Computed values

glassy InGaZnO4, O atom (bonded to 2 In and 1 Ga; 2.87 Å from the defect) at an O vacancy holding two H (charge +2; as one H on metal and a hydroxyl; the missing O was bonded to 2 In and 1 Ga; nearest metals Ga at 1.8 Å, In at 2.1 Å, In at 3.0 Å, Ga at 3.7 Å and Ga at 3.7 Å) | HSE06 on r2SCAN geometries (remark: such values missed their lab check; a learned potential made the glass) | quadrupole coupling C_Q of ¹⁷O 4.16 MHz